Simulation summary

* gas-phase dissociative ionization e⁻ + InEt → In⁺ + C2H5 + 2 e⁻: CCSD(T)//ωB97X-D3(BJ) (remark: not checked against measurements) minimum energy thermochemically required for the reaction at 0 K 7.71 eV
* gas-phase dissociative ionization e⁻ + Htriaz → (CH3)2CHNNNH⁺ + iPr + 2 e⁻, parent molecule: 1,3-diisopropyltriazene: ωB97M-V//ωB97X-D3(BJ) minimum energy thermochemically required for the reaction at 0 K 10.44 eV
* the gas-phase ion-pair formation e⁻ + SnH2(OH)2 → SnH2(OH)⁺ + OH⁻ + e⁻: ωB97M-V//ωB97X-D3(BJ) (remark: not checked against measurements) minimum energy thermochemically required for the reaction at 0 K 9.68 eV
* capture of a free electron by vapor-phase SiCl₃(OAc) with dissociation to SiCl₃⁻ + OAc: r²SCAN-D4//ωB97X-D3(BJ) (remark: not checked against measurements) minimum energy thermochemically required for the reaction at 0 K 1.78 eV
* gas-phase ion-pair formation e⁻ + tBuCOOH → tBu⁺ + HOCO⁻ + e⁻, parent molecule: pivalic acid: r²SCAN-D4//ωB97X-D3(BJ) (remark: not checked against measurements) minimum energy thermochemically required for the reaction at 0 K 8.97 eV
* electron-induced heterolytic cleavage of gas-phase CdH into the Cd cation and the H anion: CCSD(T)//ωB97X-D3(BJ) (remark: not checked against measurements) minimum energy thermochemically required for the reaction at 0 K 8.90 eV
* the gas-phase dissociative ionization e⁻ + C6H5I → C6H4I⁺ (SMILES Ic1[c]cccc1) + H + 2 e⁻, parent molecule: iodobenzene: PBE0-D3(BJ)//ωB97X-D3(BJ) minimum energy thermochemically required for the reaction at 0 K 13.03 eV
* gas-phase dissociative ionization e⁻ + Ni(EtCp)H → NiH⁺ + EtCp + 2 e⁻: PBE0-D3(BJ)//ωB97X-D3(BJ) (remark: not checked against measurements) minimum energy thermochemically required for the reaction at 0 K 11.26 eV
* the gas-phase dissociative electron attachment e⁻ + tBuSH → (CH3)2CSH + CH3⁻, parent molecule: tert-butanethiol: PBE0-D3(BJ)//ωB97X-D3(BJ) (remark: not checked against measurements) minimum energy thermochemically required for the reaction at 0 K 3.39 eV
* the gas-phase dissociative ionization e⁻ + Co(CO)(NO)(NCMe) → Co(CO)(NO)⁺ + MeCN + 2 e⁻, NCMe: acetonitrile: ωB97M-V//ωB97X-D3(BJ) (remark: not checked against measurements; spin-contaminated) minimum energy thermochemically required for the reaction at 0 K 8.26 eV
* gas-phase dissociative ionization e⁻ + LaCl2(OiPr) → LaCl(OiPr) + Cl⁺ + 2 e⁻: B2GP-PLYP-D3(BJ)//ωB97X-D3(BJ) (remark: not checked against measurements) minimum energy thermochemically required for the reaction at 0 K 18.11 eV
* gas-phase reaction e + GeCl₃(NC₄H₈) → GeCl₂(NC₄H₈) + Cl⁺ + 2e, ligand: pyrrolidino: ωB97M-V//ωB97X-D3(BJ) (remark: not checked against measurements) minimum energy thermochemically required for the reaction at 0 K 16.81 eV
* gas-phase electron-impact dissociative ionization e + Ru(NH₂)₂ → Ru(NH₂)⁺ + NH₂ + 2e: ωB97M-V//ωB97X-D3(BJ) (remark: not checked against measurements; a ground state's spin is unsure) minimum energy thermochemically required for the reaction at 0 K 10.39 eV
* the gas-phase dissociative ionization e⁻ + SbHF2 → SbHF⁺ + F + 2 e⁻: CCSD(T)//ωB97X-D3(BJ) (remark: not checked against measurements) minimum energy thermochemically required for the reaction at 0 K 13.32 eV
* gas-phase dissociative ionization e⁻ + Si(NEt2)(OMe)2 → Si(OMe)2 + NEt2⁺ (rearranged) + 2 e⁻: ωB97M-V//ωB97X-D3(BJ) (remark: not checked against measurements) minimum energy thermochemically required for the reaction at 0 K 6.83 eV
* ion-pair production in the gas phase (e + CF₃CF=CH₂ → CF₃CCH₂⁺ + F⁻ + e), parent molecule: 2,3,3,3-tetrafluoropropene: CCSD(T)//ωB97X-D3(BJ) (remark: not checked against measurements) minimum energy thermochemically required for the reaction at 0 K 11.21 eV
* gas-phase ion-pair formation e⁻ + V(O)Me → VMe⁺ + O⁻ + e⁻: ωB97M-V//ωB97X-D3(BJ) (remark: not checked against measurements; unsure, as CCSD(T) disagrees; a structure keeps a stray imaginary mode) minimum energy thermochemically required for the reaction at 0 K 11.44 eV
* gas-phase ion-pair formation e⁻ + MoO(acac) → Mo(acac)⁺ + O⁻ + e⁻, acac: acetylacetonato: B2GP-PLYP-D3(BJ)//ωB97X-D3(BJ) (remark: not checked against measurements; a ground state's spin is unsure) minimum energy thermochemically required for the reaction at 0 K 11.37 eV
* gas-phase ion-pair formation e⁻ + Si(OMe)2(OtBu) → Si(OMe)2⁺ + OtBu⁻ + e⁻: B2GP-PLYP-D3(BJ)//ωB97X-D3(BJ) (remark: not checked against measurements) minimum energy thermochemically required for the reaction at 0 K 9.56 eV
* dipolar dissociation (DD) channel e⁻ + RuCl₂(OH) → Cl⁻ + [RuCl(OH)]⁺ + e⁻ (gas phase): ωB97M-V//ωB97X-D3(BJ) (remark: not checked against measurements; a ground state's spin is unsure) minimum energy thermochemically required for the reaction at 0 K 8.18 eV
* gas-phase dissociative ionization e⁻ + Si(OMe)2(OtBu) → Si(OMe)2⁺ + OtBu + 2 e⁻: r²SCAN-D4//ωB97X-D3(BJ) (remark: not checked against measurements) minimum energy thermochemically required for the reaction at 0 K 11.26 eV
* the gas-phase ion-pair formation e⁻ + SiH2(OMe) → SiH2⁻ + OCH3⁺ (rearranged) + e⁻: r²SCAN-D4//ωB97X-D3(BJ) (remark: not checked against measurements) minimum energy thermochemically required for the reaction at 0 K 9.90 eV
* gas-phase dissociative ionization e⁻ + InF3(PMe3) → InF3 + PMe3⁺ + 2 e⁻: PBE0-D3(BJ)//ωB97X-D3(BJ) (remark: not checked against measurements) minimum energy thermochemically required for the reaction at 0 K 9.28 eV
* dipolar dissociation (DD) channel e⁻ + SiF₂(SH) → F⁻ + [SiF(SH)]⁺ + e⁻ (gas phase): CCSD(T)//ωB97X-D3(BJ) (remark: not checked against measurements) minimum energy thermochemically required for the reaction at 0 K 10.69 eV